Calculated properties

[r²SCAN] tetragonal YbZnN [P4/nmm]: magnitude of the spin contribution to the ytterbium magnetic moment in the presence of SOC = 0.51 Bohr magnetons
[r²SCAN] Sr4Ga3Ge [Pmm2]: elastic constant C11 = 78.1 GPa, elastic constant C12 = 15.8 GPa, elastic constant C13 = 20.0 GPa, elastic constant C22 = 55.0 GPa, elastic constant C23 = 28.4 GPa, elastic constant C33 = 49.6 GPa